Calculated properties

With HSE, we obtain for ordered TaPtSe2.5Te1.5 (space group P3m1) a density of states N(E) averaged over approximately E_F ± 0.4 eV of 0.344 states/eV per atom. Calculations on Mg3MoN3 (space group Cmcm) with WC yield a density of states N(E) averaged over approximately E_F ± 0.4 eV of 0.132 states/eV per atom. Calculations on YZrTiNi9 (space group R3m) with HSE yield a density of states N(E) averaged over approximately E_F ± 0.4 eV of 0.634 states/eV per atom. With HSE, we obtain for MnTi7Ta4Hf4 (space group P-43m) a density of states N(E) averaged over approximately E_F ± 0.4 eV of 1.030 states/eV per atom. With r2SCAN+rVV10, we obtain for Ti2Re2S3Te5 (space group P3m1) a density of states N(E) averaged over approximately E_F ± 0.4 eV of 0.536 states/eV per atom and a spin polarization near E_F of 16.89 %. Calculations on Al4CuPtCaSr (space group C2) (ordered, space group C2) with GGA-PBEsol yield a density of states N(E) averaged over approximately E_F ± 0.4 eV of 0.424 states/eV per atom and an energy relative to the Amm2 ordering of 3.061 meV/atom. Calculations on VWSSe2Te (space group P3m1) (constrained to the WMoSSe2Te lattice) with r2SCAN+rVV10 yield a density of states N(E) averaged over approximately E_F ± 0.4 eV of 0.282 states/eV per atom, a spin polarization near E_F of 1.39 % and a maximum local spin moment of 1.173 μB. With v2-sregTM, we obtain for Sn2Cu5S7 (space group C2) (+2.4% biaxial strain in the (100) plane, other dimensions held) a density of states N(E) averaged over approximately E_F ± 0.4 eV of 0.433 states/eV per atom. Calculations on CuIn2S4 (space group P63mc) with PBEsol+D3(BJ) yield a density of states N(E) averaged over approximately E_F ± 0.4 eV of 0.480 states/eV per atom and a maximum local spin moment of 0.000 μB. With GGA-PBEsol, we obtain for β-Mn-type Al2Mo3C (uniaxial strain ε = +0.8% along [111]) a density of states N(E) averaged over approximately E_F ± 0.4 eV of 0.666 states/eV per atom, a strain energy of 0.733 meV/atom and an axial stress under uniaxial loading (tensile positive) of 2.470 GPa. With GGA-PBEsol, we obtain for GaIn5P6 (space group C2/m) a density of states N(E) averaged over approximately E_F ± 0.4 eV of 0.393 states/eV per atom. Calculations on GePb8C3 (space group P3m1) (+1% equibiaxial strain in (0001), other strain components zero) with LAK yield a density of states N(E) averaged over approximately E_F ± 0.4 eV of 0.389 states/eV per atom. Calculations on Au2Pd9W (space group I4/mmm) with TM (remark: doubtful) yield a density of states N(E) averaged over approximately E_F ± 0.4 eV of 0.900 states/eV per atom. With GGA-PBEsol, we obtain for MoTa11 (space group Immm) a density of states N(E) averaged over approximately E_F ± 0.4 eV of 1.210 states/eV per atom, a G_H of 69.61 GPa, a VRH Young's modulus of 188.3 GPa, a ν (Hill average) of 0.352, a polycrystalline longitudinal elastic wave velocity v_l of 4.293 km s⁻¹ and a polycrystalline shear wave velocity of 2.050 km s⁻¹. With r2SCAN+rVV10+SOC, we obtain for Ir5WTi3Ta3 (space group Cmm2) (under 2.5 GPa) a density of states N(E) averaged over approximately E_F ± 0.4 eV of 0.603 states/eV per atom. With DFT-LDA, we obtain for C12H12Br4CuN2 (space group P-1) (at 4 GPa) a density of states N(E) averaged over approximately E_F ± 0.4 eV of 0.080 states/eV per atom.